Simulation summary

We ran r2SCAN on HSE06 geometries on F on O's site next to Hf on Al's site in α-Al2O3 (R-3c) (charge -1, spin 1/2, about C1 symmetry, nucleus: O with 3 Al at 1.82 to 1.99 Å and 1 Hf at 2.12 Å, 2.12 Å from the atom with the most spin) (remark: in a test radical the isotropic part was over 25% off the all-electron value) and found that its Fermi contact hyperfine coupling a_iso of ¹⁷O is -20.0 MHz and its ¹⁷O dipolar hyperfine coupling T (A∥ = a_iso + 2T) is -6.46 MHz.
We ran RPBE//r2SCAN+rVV10 on the etch step (*O)3Si(OH) + HF(g) + NH3(g) → (*O)3SiF + H2O(g) + NH3(g) (HF replacing OH, with NH3 as the proton's relay) on OH-terminated a-SiO2, 4.1 OH/nm² (at one SiO₄ unit with initial-state Si–O distances of 1.59, 1.61, 1.64 and 1.65 Å, lateral cell area 1.45 nm²) (remark: not checked against measurements; a proton is already shared or passed in the adsorbed state; one patch of a glass that a learned potential made; one site of one small amorphous model; the surface is metastable, as it has a lower form) and found that its E_coads of both molecules before reaction (negative if bound) is -1.20 eV.
When Zn2SnO4 (P4122) doped with H on 1.56% of the O sites (7.7×10²⁰ cm⁻³) (periodic dopant array (neutral), site among 3 Zn and 1 Sn, lattice not relaxed for doping (undoped r2SCAN), site symmetry 1, without SOC) is calculated with TASK on r2SCAN geometries (remark: not checked against measurements), the band velocity at the Fermi surface normalized to the undoped band's (corrected for the dopant array's band folding) is 0.80, the spectral weight retained by the unfolded band at EF is 81 %, the contribution of hydrogen orbitals to the band on the Fermi surface (FS) is 0.7 % and the site-projected band weight at the Fermi surface (replaced atom, before doping) is 0.8 %.
We ran RPBE ΔSCF on r2SCAN+rVV10 geometries on a Cl atom (in Cl3Ta; bonded to Ta, and to Co and Si of the surface) of reacted TaCl5 (split into Cl3Ta (on Co and Si), Cl (on Si) and Cl (on Co and Si)) on clean CoSi2(111) surface with Si–Co–Si trilayer termination (adsorbed at an areal density of 0.91/nm²) (remark: not checked against measurements; other products may be lower) and found that its ΔEB(Cl 2p3/2) + Φ(adsorbate-free surface), relative to the average over 5 Cl bonded to Ta in gaseous TaCl5 is -1.41 eV.